{"compound": "Nb2CN", "space_group": "Imm2", "system": "neutral C vacancy, 32-atom cell", "method": "r2SCAN", "mean outward shift of the defect site's first shell of neighbours [Å]": 0.034, "largest shift of a host atom [Å]": 0.040}
{"compound": "tetragonal RbBr", "space_group": "P4/mmm", "system": "selenium incorporated on the bromine sublattice, +1% equibiaxial strain parallel to (001), Se doping level 25%", "method": "WC", "net spin moment of the cell [μB]": 1, "largest spin moment on one atom [μB]": 0.812}
{"compound": "tolbachite (CuCl2)", "system": "2D sheet, layer count 3", "method": "PBE+D3(BJ)", "mean distance to the nearest neighbour [Å]": 2.284, "height between the outermost atoms [Å]": 14.24, "mean spacing of the layers [Å]": 5.744}
{"compound": "orthorhombic Fe3Co", "space_group": "Pmma", "system": "(100) surface plane, slab thickness = 5.9 Å", "method": "PET-OMat-S (machine-learned potential)", "surface energy [J/m2]": 2.47}